First-principles data

GaYSrO₄ [I4mm], at 16 GPa; DFT-PBE; average electron effective mass 0.55 m0
titanium orthosilicate [I4₁md]; GLLB-SC (remark: doubtful); average electron effective mass 2.97 m0